{"compound": "adsorbed layer of 1,3-C6H8 on Ir(100)", "system": "1.86 nm² cell, chd: 1,3-cyclohexadiene", "method": "rev-vdW-DF2", "work function of the adsorbate-covered surface at 0.5 per nm² [eV]": 5.22, "average Bader charge per adsorbate at a coverage of 0.5 nm⁻² [e]": -0.11, "work function of the adsorbate-covered surface at 1.1 per nm² [eV]": 4.79, "average Bader charge per adsorbate at a coverage of 1.1 nm⁻² [e]": -0.17, "work function of the adsorbate-covered surface at 1.6 per nm² [eV]": 4.48, "average Bader charge per adsorbate at a coverage of 1.6 nm⁻² [e]": -0.22}
{"compound": "cobalt", "space_group": "#194", "system": "isolated 0.79 nm thick (0001) slab, 4 layers of atoms, upper face decorated with ordered nitrogen adatoms at an areal density of 9.6 nm⁻²", "method": "RPBE on rescaled PBEsol geometries", "remark": "this method missed its lab check on elements' work functions", "average work function of the top and bottom surfaces [eV]": 5.38}